With PBEsol, we obtain for Mn4Si3Ge (space group R3) a density of states within about 0.4 eV of the Fermi level of 0.777 states/eV per atom and a largest spin moment on one atom of 1.026 μB.
With r2SCAN, we obtain for LiMg2Pt (space group R-3m) (under +2% of biaxial strain in the (111) plane) a density of states within about 0.4 eV of the Fermi level of 0.337 states/eV per atom.
With r2SCAN, we obtain for Co₃Ni₂Si₁₀ (space group C2/m, #12) a density of states within about 0.4 eV of the Fermi level of 0.205 states/eV per atom.
With PBE, we obtain for HfWCN (space group P3m1, #156) a density of states within about 0.4 eV of the Fermi level of 0.386 states/eV per atom.
Calculations on Ti₂TaNiPd₂Ge₃ (space group Amm2, #38) with PBE yield a density of states within about 0.4 eV of the Fermi level of 0.649 states/eV per atom and an energy of mixing from Ti2TaPd3Ge3 and Ti2TaNi3Ge3 in the Amm2 structure of 2.597 meV/atom.
With PBE, we obtain for Ni₂Cu (space group P3̄m1, #164) a density of states within about 0.4 eV of the Fermi level of 1.209 states/eV per atom, a spin polarisation near the Fermi level of -56.91 % and a largest spin moment on one atom of 0.551 μB.
Calculations on ScCuSi (space group P31m, #157) with PBEsol yield a density of states within about 0.4 eV of the Fermi level of 0.247 states/eV per atom.
With PBEsol, we obtain for MoW3Ge4Si4 (space group I4mm) a density of states within about 0.4 eV of the Fermi level of 0.186 states/eV per atom and an energy of mixing from WGeSi and MoGeSi in the I4mm structure of -1.134 meV/atom.
Calculations on a substitutional bismuth impurity at the niobium site (BiNb) in Ba₃ZrNb₂O₉ (space group P3̄m1, #164) (25% Bi doping) with PBEsol yield a density of states within about 0.4 eV of the Fermi level of 0.143 states/eV per atom.
With rSCAN, we obtain for AlGa₃As₄ (space group Pm3̄m, #221) a density of states within about 0.4 eV of the Fermi level of 0.484 states/eV per atom.
With PBEsol, we obtain for SnGe (space group P6₃mc, #186) a density of states within about 0.4 eV of the Fermi level of 0.085 states/eV per atom and a highest zone-centre vibration of the computed cell of 233.4 cm⁻¹.
With PBE, we obtain for a substitutional platinum impurity at the silver site (PtAg) in RuNiAgAl₂ (space group I4mm, #107) (substitution level 1/5) a density of states within about 0.4 eV of the Fermi level of 0.478 states/eV per atom.